DFT results

compound	case	theory	remark	result
ZnO(10-10) (wurtzite, clean surface)	F atom (in F4W; bonded to W, and to Zn of the surface) of the adsorbed product of the step WF5* → WF4* + F* (earlier: WF6 dissociates at its bond to F), coverage 0.75 per nm²	HSE06 ΔSCF on r2SCAN+rVV10 geometries	its lab check passed, but had no case like this; the product may have lower forms; less sure, as electrons probably drifted into a level that the hole pulls down	core-level F 1s binding energy (from the vacuum level of the adsorbate-free surface, calibrated to one measured line) 690.27 eV
AlN(10-10) slab with each top Al terminated by a single OH and each top N by a single H	F atom (in F6W; bonded to W; one of 4 alike) of reacted WF6 (turned into F6OW (with O from the slab, on Al)), coverage 1.08 per nm²	HSE06 ΔSCF on r2SCAN+rVV10 geometries	its lab check passed, but had no case like this; the surface is metastable, as it has a lower form; other products may be lower	core-level F 1s binding energy (from the vacuum level of the adsorbate-free surface, calibrated to one measured line) 690.44 eV
bare hexagonal La2O3(0001) surface	F atom (bonded to 3 La of the surface; F-surface La 2.51 to 2.62 Å; one of 2 alike) of reacted hexafluorobutadiene (split into 3 × F (on La) and C4F3 (on La and O)), coverage 0.83 per nm²	PBEsol ΔSCF on r2SCAN+rVV10 geometries	its lab check passed, but had no case like this; other products may be lower; a little less sure, as it converged slowly	core-level F 1s binding energy (from the vacuum level of the adsorbate-free surface, calibrated to one measured line) 688.17 eV
adsorbate-free Rh (111) facet	F atom (in F5W; bonded to W, and to Rh of the surface; one of 2 alike) of the adsorbed product of the step WF6 → WF5* + F*, coverage 1.01 per nm²	PBEsol ΔSCF on r2SCAN+rVV10 geometries	its lab check passed, but had no case like this; the product may have lower forms	core-level F 1s binding energy (from the Fermi level, calibrated to one measured line) 684.07 eV